## B4 Nb3 (Immm, #71)
DFT-r2SCAN results
elastic constant C44: 238 GPa
elastic constant C55: 203 GPa
elastic constant C66: 251 GPa

## Ba1 Cu1 Ga2 Ir1 (P4/mmm, #123)
DFT-r2SCAN results
elastic constant C11: 260 GPa
elastic constant C12: 8.1 GPa
elastic constant C13: 16.7 GPa
elastic constant C33: 163 GPa
elastic constant C44: 13.4 GPa
elastic constant C66: 7.6 GPa